First-principles data

According to r²SCAN, Si₀.₆₄La₀.₃₆O₁.₃₂N₀.₃₃ glass (remark: a learned potential made the glass) has a formation energy per atom (ΔEf) of -2.819 eV per atom.
According to r2SCAN+rVV10, Si₀.₅₇B₀.₄₃O₁.₃N₀.₃₂ glass (remark: a learned potential made the glass) has a ρ of 2.244 g cm⁻³, a modulus of elasticity of 72.7 GPa, an average cation coordination number of 3.53, a mean bond length ⟨d⟩ of 1.557 Å and a formation energy per atom (E_form) of -2.38 eV per atom.